MACE-MPA-0 (machine-learned potential) run on monoclinic Ba2SnTe3 (C2/c), +0.75% isotropic strain within the (001) plane finished: volume = 41.8 Å³ per atom
r2SCAN meta-GGA run on monoclinic Fe10CoPd (C2/m), +2% [010] uniaxial strain finished: volume = 12.1 Å³ per atom